Computed values

* Cd2Ca3As4 (#12): GGA-PBEsol density of states N(E) averaged over approximately EF ± 0.2 eV 0.144 states/eV per atom, Hill shear modulus 29.21 GPa, aggregate Young's modulus Y (VRH) 73.34 GPa, νH 0.255, longitudinal sound velocity vl (polycrystalline) 4.169 km/s, aggregate shear-wave velocity VS 2.390 km/s
* La3YBiSb3 (Amm2): r²SCAN density of states N(E) averaged over approximately EF ± 0.2 eV 0.087 states/eV per atom
* aluminum diboride (#191), uniaxial ε_[1-100] = +2%, ε⊥ = 0: r²SCAN density of states N(E) averaged over approximately EF ± 0.2 eV 0.116 states/eV per atom, energy relative to the unstrained structure 6.169 meV per atom, σ (uniaxial, tension positive) 11.38 GPa
* NbTi2B4 (#71): GGA-PBEsol density of states N(E) averaged over approximately EF ± 0.2 eV 0.310 states/eV per atom
* B2 yttrium antimonide: r²SCAN density of states N(E) averaged over approximately EF ± 0.2 eV 0.624 states/eV per atom
* cubic perovskite NbBaO3 (#221), external pressure of 2 GPa: WC density of states N(E) averaged over approximately EF ± 0.2 eV 0.247 states/eV per atom
* Al4NiCo3 (#156): HSE density of states N(E) averaged over approximately EF ± 0.2 eV 0.296 states/eV per atom, spin polarization P close to the Fermi level -11.14 %, maximum local spin moment 1.909 μB
* Ga2Cu6Ca (#123): BLYP density of states N(E) averaged over approximately EF ± 0.2 eV 0.356 states/eV per atom
* NiPtCo (#156), (11-20) biaxial strain, ε∥ = +3%, ε⊥ = 0: r²SCAN density of states N(E) averaged over approximately EF ± 0.2 eV 1.036 states/eV per atom, average vF 3.624 10⁵ m/s, spin polarization P close to the Fermi level -68.98 %, maximum local spin moment 2.063 μB
* W3CoNi4 (P4/mmm): OFR2 density of states N(E) averaged over approximately EF ± 0.2 eV 0.867 states/eV per atom, spin polarization P close to the Fermi level -27.06 %, maximum local spin moment 1.820 μB
* PdYbAs (#189), external pressure of 6 GPa: LAK (remark: doubtful: the pseudopotential, basis or grid may have caused an error) density of states N(E) averaged over approximately EF ± 0.2 eV 0.469 states/eV per atom
* InIr7 (#225), with the lattice vectors of Pt7In: GGA-PBEsol (remark: doubtful) density of states N(E) averaged over approximately EF ± 0.2 eV 0.864 states/eV per atom
* Mn3BeTe4 (#115): PBEsol+SOC (remark: not the ground state) density of states N(E) averaged over approximately EF ± 0.2 eV 0.347 states/eV per atom, maximum local spin moment 4.311 μB, maximum absolute m_orb over all atomic sites 0.025 μB
* Ca4Zn2N2BiSb (#123), [001]–[110] shear strain: +3%: TM density of states N(E) averaged over approximately EF ± 0.2 eV 0.097 states/eV per atom, energy relative to the unstrained structure 3.476 meV per atom, shear stress τ 1.844 GPa
* RuAg3Co2 (P3m1), on the lattice of RuNi3Co2: LDA density of states N(E) averaged over approximately EF ± 0.2 eV 0.800 states/eV per atom, spin polarization P close to the Fermi level -10.46 %, maximum local spin moment 1.292 μB
* AuCu3-type Pt3Pu: r²SCAN-L (remark: doubtful: the cell isn't fully relaxed) density of states N(E) averaged over approximately EF ± 0.2 eV 2.054 states/eV per atom, average vF 1.120 10⁵ m/s, spin polarization P close to the Fermi level 82.43 %, maximum local spin moment 4.545 μB